crystal & symmetry & system & experiment & theory & remark & result \\
\hline
C14 Laves phase ScRe2 & - & - & - & mBEEF & - & density of electronic states g(E) within roughly 0.4 eV on either side of the Fermi level 0.694 states/eV per atom \\
monoclinic Ni4Au & No. 12 & - & - & PET-OMat-S (machine-learned potential) & - & bulk modulus B0 183 GPa \\
VMoNbS6 & Cm & sheet, 1 layer & - & optB88-vdW & - & electron affinity (EA) 6.05 eV \\
rhombohedral Ba3Be3AsP2H3 & No. 146 & - & - & HSE06 & - & shear modulus (VRH average) 45.99 GPa; Young's modulus (Voigt–Reuss–Hill average) 109.8 GPa; ΔE_mix vs. P3m1 BaBePH and P3m1 BaBeAsH 0.046 meV/atom; Poisson's ratio (Hill) 0.194; longitudinal sound speed in the polycrystalline material 5.145 km/s; aggregate shear-wave velocity VS 3.170 km/s \\
CaAu2 & Imma & neutral H interstitial, 24-atom cell, Ca-rich & - & HSE06 & doubtful: it includes the strain energy of another functional's geometry & E_f 0.43 eV \\
rhombohedral Ba3SrPt3 & No. 148 & neutral Sr self-interstitial (Sr(i)), 28-atom simulation cell, with respect to the elemental phases & - & LDA & doubtful: it includes the strain energy of another functional's geometry & E_f -2.00 eV \\
tetragonal FeCo2Ni & No. 99 & (110) surface, 5.2 Å slab & - & HISS & - & density of electronic states g(E) within roughly 0.2 eV on either side of the Fermi level 0.152 states/eV per atom; electron spin polarization in an energy window around EF 37.07 %; highest spin magnetic moment among all atomic sites 3.358 Bohr magnetons \\
monoclinic IrNiCu2Ag3 & No. 8 & - & - & r²SCAN & - & average distance d_avg from Cu to the 12 nearest atoms 2.698 Å; average distance d_avg from Ag to the 12 nearest atoms 2.754 Å \\
orthorhombic Ni6TiSi3Ge & No. 38 & - & - & vdW-DF-C09 & - & density of electronic states g(E) within roughly 0.4 eV on either side of the Fermi level 0.553 states/eV per atom \\
orthorhombic Pd2B & No. 58 & substitutional C impurity at the B site (C(B)), 1/8 substitution & - & WC & doubtful: it includes the strain energy of another functional's geometry & substitution energy E_sub 1.89 eV \\
cubic InGa6AlN8 & No. 216 & neutral N vacancy defect (Vac(N)) (next to 1 Al and 3 Ga), 32-atom supercell & - & HSE06 & - & computed maximum bandgap in the neighbourhood of the Fermi energy 1.767 eV; computed gap between the highest occupied and lowest unoccupied levels 0.000 eV \\
monoclinic Fe3Pt5Co2 & No. 10 & - & - & EAM (force field) & - & V/N 12.8 Å³ per atom \\
cubic Ag3AsO4 (silver(I) arsenate) & No. 218 & substitutional Pt impurity at the Ag site (Pt(Ag)), 1/12 substitution & - & MN15-L & - & density of electronic states g(E) within roughly 0.4 eV on either side of the Fermi level 0.054 states/eV per atom \\
monoclinic In3Ga3P2Sb4 & No. 8 & substitutional Cd impurity at the In site (Cd(In)) (site 1 of 3), 1/9 substitution & - & HSE06 & - & density of electronic states g(E) within roughly 0.4 eV on either side of the Fermi level 0.121 states/eV per atom \\
K2CdSnS4 & I-4 & (100) surface, 7.2 Å film & bulk K2CdSnS4 (monoclinic): band gap 2.2 eV & HISS & - & computed electronic band gap 3.37 eV \\
ZrSn3S5Te3 & P3m1 & - & - & HSE06+D3(BJ) & - & density of electronic states g(E) within roughly 0.4 eV on either side of the Fermi level 0.135 states/eV per atom \\
hexagonal Nb4AlC3 & No. 194 & substitutional Cd impurity at the Al site (Cd(Al)), doped with 25% cadmium & - & r²SCAN+SOC & - & density of electronic states g(E) within roughly 0.4 eV on either side of the Fermi level 0.301 states/eV per atom \\
trigonal Ni2AgCuIn2 & No. 156 & (11-20) surface, 4.3 Å slab & - & r²SCAN & - & nearest-neighbor distance averaged over all atoms 2.528 Å; slab thickness between the outermost nuclei 2.884 Å; shortest interatomic contact 2.397 Å \\
Ca2NF & Fd-3m & (001) surface, 4.9 Å film & - & N12 & - & electron affinity (EA) 1.39 eV \\
monoclinic WB (tungsten monoboride) & No. 15 & substitutional Pt impurity at the W site (Pt(W)), 1/14 substitution & - & SOGGA & - & density of electronic states g(E) within roughly 0.4 eV on either side of the Fermi level 0.379 states/eV per atom \\
Co3PtPd2 & - & (100)-oriented slab, thickness ≈ 11 Å, indices referred to the ordered cell, Ir substituted for the outermost Pd & - & PBEsol+DMFT & - & largest persistent d-electron local moment in the paramagnet 1.556 Bohr magnetons; maximum equal-time d-shell moment 1.877 Bohr magnetons; effective mass enhancement 3.828 \\
trigonal SrMgAu2Ga2 & No. 164 & (10-10) surface, 15.4 Å slab & - & HSE06 & - & workfunction 4.28 eV \\
orthorhombic ScTeS & No. 63 & neutral Te antisite on the Sc site (Te(Sc)), 36-atom supercell & - & optPBE-vdW & - & density of electronic states g(E) within roughly 0.4 eV on either side of the Fermi level 0.259 states/eV per atom \\
Ni3InBi & P-6m2 & - & - & r²SCAN & - & density of electronic states g(E) within roughly 0.2 eV on either side of the Fermi level 0.589 states/eV per atom \\
Hf2WIrO8 & Cmmm & neutral B interstitial, 24-atom cell, from the pure elements & - & optB86b-vdW & doubtful: it includes the strain energy of another functional's geometry & E_f 0.53 eV \\
triclinic SrAg3Ga2 & No. 2 & neutral C at an interstitial site (C(i)), 24-atom simulation cell, with respect to the elemental phases & - & r²SCAN & - & E_f 2.77 eV \\
monoclinic SnGe13 & No. 8 & neutral Ge vacancy defect (Vac(Ge)) (site 8 of 13), 42-atom supercell & - & HSE06 & - & computed gap between the highest occupied and lowest unoccupied levels 0.000 eV \\
cubic BN (boron nitride) & No. 216 & substitutional Co impurity at the B site (Co(B)), 1/27 substitution & - & r²SCAN & - & cell length a 3.642 Å; average distance from the dopant site to its 4 nearest neighbors 1.779 Å; volumetric strain based on volume per atom 2.717 % \\
TiNbV & P4/nmm & neutral Nb vacancy, 24-atom cell, from the pure elements & - & GGA-PBEsol & - & E_f 2.10 eV \\
BaInP & Pnma & - & - & sX-LDA & - & computed electronic band gap 0.00 eV \\
CsAuClF2 & C2/m & (100) surface, 9.4 Å film & - & HSEsol & doubtful: it includes the strain energy of another functional's geometry & surface energy γ 0.18 J m⁻² \\
hexagonal V3AlC2 & No. 194 & neutral vanadium antisite on the Al site, 48-atom simulation cell, with respect to the elemental phases & - & HSE06 & doubtful: it includes the strain energy of another functional's geometry & E_f 0.99 eV \\